Computed values

- HfTa₂Nb₂C₅ (R-3m), -4.5% biaxial strain in (0001), no Poisson relaxation: DFT-PBEsol calculated band gap 0.00 eV
- Sr₂Ca₂Mn₂O₇ (P2₁/c): PBE+U lattice parameter a 6.707 Å, unit-cell parameter b 5.584 Å, c-axis lattice parameter 10.62 Å, β (conventional cell) 113.1 degrees